InGa3Sb4 (space group Pm), Ge substituting for Ga (site 2 of 3), 1 in 12 by MACE-MPA-0 (machine-learned potential) => ΔE_sub 0.81 eV
stannite Cu2ZnGeS4, point defect Ir_{Cu}, 1 in every 8 substituted by PET-OMat-S (machine-learned potential) => ΔE_sub 2.44 eV
cubic TbAl2 (space group Fd-3m), point defect Sn_{Al}, 1 in every 16 substituted by DFT-PBEsol => ΔE_sub -0.05 eV
CrIr2 (space group P-62m), neutral Ir vacancy (13-fold site), 27-atom cell by r2SCAN+rVV10 => density of states within about 0.4 eV of the Fermi energy 0.937 states/eV per atom
orthorhombic TaW3Mo8 (space group Immm), (001)-oriented surface, thickness t = 9.4 Å by hybrid DFT (HSE06) => work function φ 3.94 eV
hexagonal Ag3CuIn3 (space group P63/mmc), (10-10)-oriented surface, thickness t = 14.4 Å by rev-vdW-DF2 (remark: doubtful: it includes the strain energy of another functional's geometry) => E_surf 0.68 J/m^2
AgBS2, (100) slab, ≈13-Å-thick layer with the outermost S substituted by O, indices in the ordered crystal's lattice basis by DFT-PBEsol => conduction band minimum below the vacuum level 4.23 eV
tetragonal MgAu2Sn (space group P4/mmm), point defect Li_{Au}, 1 in every 16 substituted by hybrid DFT (HSE06) => density of states within about 0.4 eV of the Fermi energy 0.298 states/eV per atom
tetragonal BaCuSn3 (space group I4mm) by MACE-MPA-0 (machine-learned potential) => bulk modulus 47 GPa
trigonal AlSiCN (space group P3m1) by DFT-PBEsol => calculated bandgap energy 3.26 eV
monoclinic As2Te2S (space group C2/m) by r2SCAN+D3(BJ) => E_form -0.01 eV per atom
orthorhombic SrHN (space group Pnma), (010)-oriented surface, thickness t = 5.8 Å by vdW-DF-cx => conduction band minimum below the vacuum level 2.19 eV
triclinic TaMo3Se6Te2 (space group P1), point defect V_{Mo} (q = 0) (site 3 of 3), relative to the pure elements, supercell of 24 atoms by DFT (r2SCAN) (remark: doubtful: it includes the strain energy of another functional's geometry) => E_form 4.12 eV
cubic TiNiCo6 (space group Fm-3m) by DFT-PBEsol => total magnetic moment per atom 1.06 μB/atom
ScSbSeTe2 (space group C2/m) by HSE06+D3 => mean interlayer d-spacing 10.12 Å
trigonal PtCu2 (space group P-3m1), (10-10)-oriented surface, thickness t = 6.9 Å by hybrid DFT (HSE06) (remark: doubtful: it includes the strain energy of another functional's geometry) => E_surf 1.83 J/m^2
trigonal CeH2P2O6 (space group P-3m1), 2D form, 2L by HISS => calculated bandgap energy 4.05 eV
monoclinic Ca2LaNbO6 (space group Pc) by DD-RSH-CAM => calculated maximum bandgap in the neighbourhood of the Fermi energy 6.581 eV, calculated HOMO-LUMO gap 6.581 eV
rhombohedral InNiF6 (space group R-3), (10-10)-oriented surface, thickness t = 7.3 Å by DFT (r2SCAN) => VBM depth below vacuum 9.13 eV
2H-BaNiO3 (space group P63/mmc), Lu substituting for Ba, 1 in 6 by PBEsol+DMFT => largest screened d-shell local moment in the paramagnetic phase 0.951 Bohr magnetons, largest instantaneous d-shell magnetic moment 1.327 Bohr magnetons
tetragonal ScAsTe (space group P4/nmm), point defect Si_{As}, 1 in every 8 substituted by M06-SX => density of states within about 0.4 eV of the Fermi energy 0.201 states/eV per atom
tetragonal Cu4MnSe4 (space group I-42m), point defect Cu_{i} (q = 0), periodic cell with 36 atoms by hybrid DFT (HSE06) => net μ_spin per cell 13.08 Bohr magnetons, largest local spin magnetic moment μ_spin 4.144 Bohr magnetons
tetragonal Cd3Zn3S4Se2 (space group P-4m2), point defect V_{Se} (q = 0), periodic cell with 24 atoms by SOGGA11 => calculated maximum bandgap in the neighbourhood of the Fermi energy 1.638 eV, calculated HOMO-LUMO gap 1.638 eV
trigonal CoPtNi2Si5 (space group P3m1) by MACE-MPA-0 (machine-learned potential) => bulk modulus 161 GPa
orthorhombic Ba3Pd2Ga2 (space group Immm), (100)-oriented surface, thickness t = 4.3 Å by r2SCAN+SOC => density of states within about 0.2 eV of the Fermi energy 0.710 states/eV per atom
Hf4MoC5 (space group R-3m) by r2SCAN+SOC => density of states within about 0.4 eV of the Fermi energy 0.201 states/eV per atom
hexagonal BaAuSn (space group P-6m2) by DFT (r2SCAN) (remark: doubtful: it relaxed to a cell whose proportions differ from the given one's by over 8%) => atomic volume 31.6 Å³/atom
tetragonal BaPd4Ge4 (space group I4/m), (001)-oriented surface, thickness t = 9.5 Å by hybrid DFT (HSE06) => work function φ 4.64 eV
hexagonal HfPtAl (space group P-62m), point defect Ag_{Pt} (next to 3 Al and 6 Hf), 1 in every 9 substituted by DFT (r2SCAN) (remark: doubtful: it includes the strain energy of another functional's geometry) => ΔE_sub 2.65 eV
orthorhombic Co3NiSi2 (space group Pmn21), point defect Co_{Si} (q = 0) (next to 7 Co and 3 Ni), relative to the pure elements, supercell of 24 atoms by DFT (r2SCAN) => E_form 1.52 eV
monoclinic LaAlSiO5 (space group C2/c) by hybrid DFT (HSE06) => calculated bandgap energy 6.87 eV
hcp Co, point defect Zr_{Co}, 1 in every 36 substituted by r2SCAN+rVV10 (remark: doubtful: it includes the strain energy of another functional's geometry) => ΔE_sub 0.71 eV